Task: estimate the PBEsol on HSE06 geometries result for the O_i–Nb_Zr pair in monoclinic ZrO2 (charge 0, spin 1/2, about C1 symmetry, nucleus: Zr with 8 O at 2.05 to 2.38 Å, 2.19 Å from the atom with the most spin) (remark: this charge is never the stable one).
Answer: ⁹¹Zr quadrupole coupling constant CQ 21.2 MHz and integrated spin magnetization in the atom's Voronoi volume -0.011 electrons